DFT results

- LiNbCoAl (space group P-43m): MS0 (remark: doubtful: it includes the strain energy of another functional's geometry) formation energy per atom -0.16 eV per atom
- intermetallic ScIr₂Ga₄ (space group R3̄m, no. 166): optPBE-vdW formation energy per atom -0.60 eV per atom
- potassium zinc chloride (K₂ZnCl₄) (space group C2/m, no. 12): HSE06 hybrid DFT (remark: doubtful: it includes the strain energy of another functional's geometry) formation energy per atom -1.67 eV per atom
- intermetallic Mn₄AuSn₅ (space group P4/mmm, no. 123): BEEF-vdW (remark: doubtful: it includes the strain energy of another functional's geometry) formation energy per atom 0.27 eV per atom